First-principles data

Task: estimate the r2SCAN+rVV10 result for MnP2S8 (P-1).
Answer: hole density-of-states effective mass 3.6 mₑ, effective valence band density of states (300 K) 1.7e+20 per cm³ and E(VB) − E(VB−1) in the spin channel of the valence-band maximum 0.06 eV